Calculations on LaHTe (P-6m2) with DFT-r2SCAN yield a calculated least direct gap with spin-orbit coupling of 2.25 eV.